Simulation summary

With r2SCAN, we obtain for AuIrV$_6$ [Pm$\bar{3}$, cubic] a length of lattice vector a of 4.794 angstrom.
Calculations on GaHgCoRh [F$\bar{4}$3m, cubic] with PBEsol yield a length of lattice vector a of 6.120 angstrom, a crystal density of 12.52 g/cm³, a mean nearest-neighbor separation of 2.650 angstrom and a Ga–neighbour distance averaged over the 8 closest atoms of 2.650 angstrom.
Calculations on K$_{Ba}$ (site 2 of 2) in BaSb [P$\bar{6}$2m, hexagonal] (1/18 substitution) with r2SCAN yield a length of lattice vector a of 9.345 angstrom, a c of 6.943 angstrom, an average distance from the impurity site to the 6 nearest atoms of 3.694 angstrom and a relative change in mean atomic volume of 0.133 %.
Calculations on GaZr$_2$C [R3m, rhombohedral] with r2SCAN yield a length of lattice vector a of 3.317 angstrom, a c of 21.45 angstrom, a crystal density of 6.437 g/cm³, a mean nearest-neighbor separation of 2.467 angstrom and a minimum interatomic distance of 2.278 angstrom.
With r2SCAN, we obtain for GaIn$_4$P$_5$ [I$\bar{4}$, tetragonal] a length of lattice vector a of 9.187 angstrom and a c of 5.817 angstrom.
With r2SCAN+D3(BJ), we obtain for Pt$_4$TiSe$_{10}$ [P$\bar{3}$m1, trigonal] a length of lattice vector a of 3.696 angstrom and a c of 27.17 angstrom.
With r2SCAN, we obtain for Nb3Al2C [P4132] a length of lattice vector a of 7.095 angstrom, a crystal density of 6.411 g/cm³, a mean nearest-neighbor separation of 2.354 angstrom and a minimum interatomic distance of 2.218 angstrom.
Calculations on Hf$_{Zr}$ in half-Heusler RhZrSb (1/8 substitution) with r2SCAN yield a length of lattice vector a of 6.293 angstrom, an average distance from the impurity site to the 4 nearest atoms of 2.711 angstrom and a relative change in mean atomic volume of -0.235 %.
With r2SCAN, we obtain for Br$_{O}$ (6-fold site) in Cu$_2$SrO$_3$ [Cmmm, orthorhombic] (1/18 substitution) a length of lattice vector a of 3.988 angstrom, a lattice parameter b of 11.68 angstrom, a c of 3.609 angstrom, an average distance from the impurity site to the 2 nearest atoms of 2.265 angstrom and a relative change in mean atomic volume of 6.184 %.
Calculations on Mg$_4$BaGeSi$_2$ [P4/mmm, tetragonal] with r2SCAN yield a length of lattice vector a of 4.616 angstrom and a c of 8.620 angstrom.
Calculations on As$_{N}$ in hexagonal Co$_3$N (x_As = 25%) with PBEsol yield a length of lattice vector a of 4.605 angstrom, a c of 4.430 angstrom, an average distance from the impurity site to the 6 nearest atoms of 2.289 angstrom and a relative change in mean atomic volume of 8.084 %.
With r2SCAN+D3(BJ), we obtain for As$_{Te}$ (site 2 of 3) in Pt$_3$HfSe$_5$Te$_3$ [P3m1, trigonal] (1/9 substitution) a length of lattice vector a of 3.815 angstrom, a c of 22.05 angstrom, an average distance from the impurity site to the 3 nearest atoms of 2.608 angstrom and a relative change in mean atomic volume of -1.610 %.
With r2SCAN+D3(BJ), we obtain for Cl$_{Te}$ in Zn$_4$Se$_3$Te [Pmm2, orthorhombic] (1/4 substitution) a length of lattice vector a of 4.169 angstrom, a lattice parameter b of 8.463 angstrom, a c of 5.271 angstrom, an average distance from the impurity site to the 4 nearest atoms of 2.575 angstrom and a relative change in mean atomic volume of -1.474 %.
Calculations on O$_{C}$ (next to 4 Nb and 1 Ta) in NbTaC$_2$ [P$\bar{3}$m1, trigonal] (x_O = 25%) with r2SCAN yield a length of lattice vector a of 3.697 angstrom, a c of 8.806 angstrom, an average distance from the impurity site to the 5 nearest atoms of 2.176 angstrom and a relative change in mean atomic volume of -0.703 %.
With r2SCAN, we obtain for Mg$_{Ca}$ in CaRbH$_2$F [P4/mmm, tetragonal] (1/6 substitution) a length of lattice vector a of 4.415 angstrom, a c of 4.414 angstrom, an average distance from the impurity site to the 6 nearest atoms of 2.050 angstrom and a relative change in mean atomic volume of -4.689 %.
Calculations on Cu substituting for Zn in ScAuZnIn [F-43m] (1 in 8) with r2SCAN yield a length of lattice vector a of 6.653 angstrom, an average distance from the impurity site to the 8 nearest atoms of 2.845 angstrom and a relative change in mean atomic volume of -0.606 %.